First-principles data

| formula | symmetry | system | functional | remark | result |
|---|---|---|---|---|---|
| Cr3Si-type triniobium aluminide | - | Nb-site Fe (Fe_Nb), on 1 of 24 sublattice sites | r2SCAN | - | D(E) averaged from about 0.4 eV below to about 0.4 eV above E_F 1.127 states/eV per atom |
| MnTeMoO₆ | P2₁2₁2, no. 18 | sheet, 1L | r²SCAN+rVV10 | not the ground state | largest local magnetic moment (spin contribution) 4.334 Bohr magnetons |
| AgCdInS₃(010) slab | Cm, no. 8 | 8.1 Å thick | HSE06 | - | average nearest-neighbor distance 2.451 Å; slab thickness between the outermost nuclei 6.868 Å; shortest interatomic distance 2.382 Å |
| PtPdNi3 | C2/m | neutral Pt-on-Ni antisite (next to 5 Ni, 5 Pd and 1 Pt), 30-atom cell, from the pure elements | PBEsol | - | formation enthalpy -0.10 eV |
| Mg₂InN | R-3m, no. 166 | neutral In vacancy (V_In), supercell size: 28 atoms, reference: pure elements | HSE06 | doubtful: it includes the strain energy of another functional's geometry | formation enthalpy 0.59 eV |
| AgCu₃ | P4/mmm, no. 123 | neutral Cu vacancy (V_Cu) (next to 12 Cu), 32-atom simulation cell | r2SCAN | - | avg. 1NN radial relaxation around the defect (+ outward, − inward) -0.045 Å; largest displacement magnitude among host-lattice atoms 0.094 Å |
| PbCdSnTe₃(010) slab | Imm2, no. 44 | 9.4 Å thick | r2SCAN | - | average nearest-neighbor distance 3.004 Å; slab thickness between the outermost nuclei 6.585 Å; shortest interatomic distance 2.907 Å |
| ordered MgBr₀.₅I₁.₅ | Pm, no. 6 | sheet, 1L | TASK | - | m_h* (harmonic average over directions) 0.547 m₀ |
| TiNbO4 | Pmma | (100) surface, 5.8 Å film | r²SCAN+D3(BJ) | - | EA 3.94 eV |
| YIr₄B₄ | P4₂/n, no. 86 | B-site O (O_B), on 1 of 16 sublattice sites | MACE-MPA-0 (machine-learned potential) | - | substitution energy E_sub -0.43 eV |
| ZrS2Br2 | - | Cl substituting for Br in a sheet, 6.25% Cl | HISS | doubtful: the result may have an error that comes from the set-up or the analysis | ionization potential (IP) 7.17 eV |
| TaNb2W2Si10 | Fmmm | (001) surface, 11.4 Å film | r2SCAN | - | surface energy per unit area 2.45 J m⁻² |
| Be3HgSe4 | P-43m | - | PBEsol | - | m_h* (harmonic average over directions) 0.361 m₀; energy of mixing ΔE_mix (reference states: HgSe and BeSe, both in space group F-43m) 82.29 meV per atom |
| Cr2As | P4/nmm | (001) surface, 6.2 Å film | LDA | - | workfunction 4.24 eV |
| BaAu₂(100) slab | I4₁/amd, no. 141 | 8.9 Å thick | r²SCAN+SOC | doubtful: it includes the strain energy of another functional's geometry | surface energy per unit area 0.75 J m⁻² |
| Hf₄AlC₂Se(11-20) slab | P-6m2, no. 187 | 5.0 Å thick | HSE06 | - | workfunction 3.59 eV |